DFT-PBE predicts that the (110) face of vanadium nickel silicide (VNiSi) [No. 216] (slab thickness = 3.9 Å) has a mean nearest-neighbor separation of 2.269 Å, a separation of the film's two opposite outermost atomic planes of 1.961 Å and a shortest interatomic distance of 2.226 Å.
DFT-PBEsol gives the cubic BP (110) surface (slab thickness = 19.2 Å) a mean nearest-neighbor separation of 1.940 Å, a separation of the film's two opposite outermost atomic planes of 17.85 Å and a shortest interatomic distance of 1.888 Å.
DFT-PBEsol predicts that the (100) surface of Ca4AsSbO [I4mm] (9.1 Å film) has a mean nearest-neighbor separation of 2.544 Å, a separation of the film's two opposite outermost atomic planes of 7.153 Å and a shortest interatomic distance of 2.254 Å.
DFT-PBEsol gives the CsCl-type AlNi (110) surface (slab thickness = 22.3 Å) a mean nearest-neighbor separation of 2.460 Å, a separation of the film's two opposite outermost atomic planes of 20.41 Å and a shortest interatomic distance of 2.389 Å.
DFT-PBEsol gives the Si3C2Ge (100) surface [No. 119] (slab thickness = 8.1 Å) a mean nearest-neighbor separation of 1.950 Å, a separation of the film's two opposite outermost atomic planes of 8.021 Å and a shortest interatomic distance of 1.806 Å.
DFT-PBE gives the (100) face of iron nickel silicide (FeNiSi2) [No. 4] (slab thickness = 13.4 Å) (remark: doubtful) a mean nearest-neighbor separation of 2.317 Å, a separation of the film's two opposite outermost atomic planes of 11.76 Å and a shortest interatomic distance of 2.288 Å.
DFT-PBE predicts that the (010) surface of VMo4 [Fmmm] (8.9 Å film) has a mean nearest-neighbor separation of 2.632 Å, a separation of the film's two opposite outermost atomic planes of 6.574 Å and a shortest interatomic distance of 2.621 Å.
DFT-PBE predicts that the (010) face of sodium yttrium scandium sulfide (NaY2ScS4) [No. 12] (slab thickness = 5.8 Å) has a mean nearest-neighbor separation of 2.625 Å, a separation of the film's two opposite outermost atomic planes of 4.118 Å and a shortest interatomic distance of 2.478 Å.
DFT-PBEsol gives the (10-10) surface of wurtzite ZnS [P63mc] (16.4 Å film) a mean nearest-neighbor separation of 2.287 Å, a separation of the film's two opposite outermost atomic planes of 14.54 Å and a shortest interatomic distance of 2.197 Å.
DFT-PBEsol predicts that the (100) face of tantalum niobium carbide (TaNbC2) [No. 12] (slab thickness = 17.8 Å) has a mean nearest-neighbor separation of 2.174 Å, a separation of the film's two opposite outermost atomic planes of 15.68 Å and a shortest interatomic distance of 2.075 Å.
DFT-PBEsol gives the (001) surface of rock-salt LaSb [Fm-3m] (12.9 Å film) a mean nearest-neighbor separation of 3.187 Å, a separation of the film's two opposite outermost atomic planes of 9.749 Å and a shortest interatomic distance of 3.149 Å.
DFT-PBE predicts that the (0001) face of Mn3Ir intermetallic [No. 194] (slab thickness = 8.1 Å) (remark: doubtful) has a mean nearest-neighbor separation of 2.376 Å, a separation of the film's two opposite outermost atomic planes of 6.060 Å and a shortest interatomic distance of 2.331 Å.